First-principles data

[PBE+D3(BJ)] bismuth vanadium carbide (BiVC2) (space group P6_3mc, No. 186), (0001) biaxial strain, ε = -2.4%: lattice parameter a = 3.268 Å, length of lattice vector c = 13.85 Å, ρ_calc = 7.361 g cm⁻³, mean nearest-neighbor separation = 2.003 Å, shortest C–X distance (X in the first shell) = 1.909 Å, d_max from C to its first coordination shell = 1.932 Å
[PBEsol] Bi3Sb3SeS2Te6, two-dimensional crystal, -0.8% equibiaxial in-plane strain (remark: doubtful): ionization potential (IP) = 4.91 eV
[r2SCAN+D3(BJ)] ordered Bi2SbTe2.5Se0.5 (space group P3m1, No. 156), (0001) biaxial strain, ε = +3%: calculated VBM–CBM gap = 0.00 eV
[MACE-MPA-0 (machine-learned potential)] Bi3As5 (space group R3m) (remark: doubtful: it relaxed to a cell whose proportions differ from the given one's by over 8%): formation energy per atom = -0.01 eV per atom
[PBE] intermetallic PdFePtNi9 (space group P4mm, No. 99): near-Fermi-level density of states (DOS, window half-width ≈ 0.4 eV) = 1.262 states/eV per atom, near-E_F spin polarization = -58.71 %, max. atomic spin moment m_s = 2.882 μB
[PBEsol] intermetallic Fe4CoPdNi2 (space group Amm2, No. 38), (001) biaxial strain, ε = +1.5%: total magnetic moment per atom = 1.72 μB/atom
[r2SCAN] Ti2TaNi6Pt3 (space group Pmm2): near-Fermi-level density of states (DOS, window half-width ≈ 0.4 eV) = 0.562 states/eV per atom
[PBEsol] MoGeSi (space group I4mm, No. 107), (001) biaxial strain, ε = -3%: near-Fermi-level density of states (DOS, window half-width ≈ 0.2 eV) = 0.172 states/eV per atom, mean Fermi velocity ⟨v_F⟩ = 4.628 10⁵ m/s, ΔE vs. the undeformed cell = 38.42 meV atom⁻¹, average in-plane stress (tensile positive) = -15.15 GPa
[MACE-MPA-0 (machine-learned potential)] palladium silicide (Pd2Si) (space group I4/mmm, No. 139) (remark: doubtful): bulk modulus B = 137 GPa
[rigid-ion Morse (force field)] Mg2TiSiO6 (space group R3, No. 146), +3% [0001] uniaxial strain (remark: without LO-TO splitting): highest-frequency Γ mode without LO–TO splitting = 835 cm⁻¹
[PBEsol] Cs2HfPCl (space group P-6m2, No. 187): formation energy per atom = -0.72 eV per atom
[WC] rubidium tantalum oxide (RbTa2O5) (space group Pmmn, No. 59), using the RbV2O5 cell parameters: near-Fermi-level density of states (DOS, window half-width ≈ 0.4 eV) = 0.201 states/eV per atom